At the DD-PBE0 on HSE06 geometries level, Se on Si's site in diamond cubic Si in Fd-3m (charge +1, spin 1/2, about Td symmetry, nucleus: Si with 4 Si at 2.35 to 2.36 Å, 3.86 Å from the atom with the most spin, mean of 12 alike) shows a spin-up minus spin-down electron count in the atom's Voronoi cell of 0.006 electrons.
According to HSE06 hybrid DFT, Mn on Hf's site in monoclinic HfO2 in P21/c (charge +2, spin 5/2, about C1 symmetry, nucleus: Hf with 7 O at 2.02 to 2.29 Å, 3.89 Å from the atom with the most spin) has a spin-up minus spin-down electron count in the atom's Voronoi cell of -0.019 electrons, a PAW-sphere s spin population of the atom of -0.001 electrons, an atomic p spin population ρp (PAW sphere) of -0.001 electrons and a d contribution to the site's PAW-sphere spin magnetisation of -0.018 electrons.
At the DD-PBE0 on HSE06 geometries level, B replacing Si adjacent to B replacing C in 4H-SiC (4H polytype, charge -1, spin 1/2, on the hexagonal site of Si and the quasi-cubic site of C, about Cs symmetry, nucleus: Si with 4 C at 1.89 to 1.92 Å, 3.05 Å from the atom with the most spin) shows a spin-up minus spin-down electron count in the atom's Voronoi cell of 0.009 electrons.
According to HSE06 hybrid DFT, O replacing As in zinc-blende GaAs in F-43m (charge 0, spin 1/2, about C3v symmetry, nucleus: As with 4 Ga at 2.45 to 2.46 Å, 10.08 Å from the atom with the most spin, mean of 3 alike) (remark: this charge is never the stable one) has a spin-up minus spin-down electron count in the atom's Voronoi cell of 0.002 electrons.
According to PBEsol on HSE06 geometries, a vacancy on the Si sublattice adjacent to a vacancy on the Ge sublattice in zinc-blende SiGe (an ordered alloy, charge -3, spin 1/2, about C1 symmetry, nucleus: Si with 4 Ge at 2.41 to 2.45 Å, 5.69 Å from the atom with the most spin) (remark: sensitive to the k-mesh) has a spin-up minus spin-down electron count in the atom's Voronoi cell of 0.037 electrons.
At the HSE06 hybrid DFT level, a H interstitial adjacent to a Si-on-N antisite defect in β-Si3N4 (charge -1, spin 1/2, on the N site with 3 Si at a mean 1.74 Å, about C1 symmetry, nucleus: Si with 3 N at 1.71 to 1.79 Å and 1 Si at 2.14 Å, 2.14 Å from the atom with the most spin) (remark: this charge is never the stable one) shows a spin-up minus spin-down electron count in the atom's Voronoi cell of 0.031 electrons, a PAW-sphere s spin population of the atom of -0.002 electrons and a d contribution to the site's PAW-sphere spin magnetisation of 0.006 electrons.
According to r2SCAN on HSE06 geometries, P on Si's site next to a vacancy of Si in α-quartz SiO2 in P3221 (charge 0, spin 1/2, about C1 symmetry, nucleus: Si with 4 O at 1.61 to 1.62 Å, 3.11 Å from the atom with the most spin) has a spin-up minus spin-down electron count in the atom's Voronoi cell of 0.000 electrons.
At the HSE06 hybrid DFT level, a vacancy of Ge next to a vacancy of Ge in diamond-cubic Ge in Fd-3m (at the measured lattice, charge -1, spin 1/2, about Cs symmetry, nucleus: Ge with 3 Ge at 2.47 to 2.54 Å, 4.49 Å from the atom with the most spin, mean of 2 alike) (remark: this charge is never the stable one; may be spin-contaminated) shows a spin-up minus spin-down electron count in the atom's Voronoi cell of 0.022 electrons, a PAW-sphere s spin population of the atom of 0.006 electrons, an atomic p spin population ρp (PAW sphere) of 0.009 electrons and a d contribution to the site's PAW-sphere spin magnetisation of -0.001 electrons.
According to HSE06 hybrid DFT, a vacancy of Zr in HfZrO4 in Pc (polar orthorhombic phase, Hf and Zr in alternate (001) planes, charge -3, spin 1/2, about C1 symmetry, nucleus: Hf with 7 O at 2.01 to 2.31 Å, 4.17 Å from the atom with the most spin) (remark: this charge is never the stable one) has a spin-up minus spin-down electron count in the atom's Voronoi cell of 0.007 electrons, an atomic p spin population ρp (PAW sphere) of 0.002 electrons and a d contribution to the site's PAW-sphere spin magnetisation of 0.004 electrons.